crystal  symmetry  system  method  remark  result
YScAlN3  P3m1, no. 156  -  HSE06  -  calculated bandgap 1.3 eV
NdCo2Cd10  Cmcm  -  PBE  -  volume per atom 21 A^3/atom
hcp Ag  P63/mmc  -  SCC-DFTB (tight binding)  without LO-TO splitting  ω_max(Γ) 106 cm⁻¹
RbAgGeF6  P3m1, no. 156  -  SevenNet-l3i5 (machine-learned potential)  -  formation energy -2.3 eV/atom
SnGe3Si2N8  Pm, no. 6  uniaxial strain ε = -1.6% along [010]  PBEsol  -  effective mass of electrons 0.32 m_0
ordered Sn0.5Si0.5C  P3m1, no. 156  -  GW (G₀W₀@PBE)  -  calculated lowest direct band-gap energy E_dir 2.729 eV
cesium germanium iodide (CsGeI3)  R3m, no. 160  -  PBE+D3  -  hole effective mass (harmonic mean over directions) 0.137 m_0
TaNbO5  Pm, no. 6  -  PBEsol  -  volume per atom 14 A^3/atom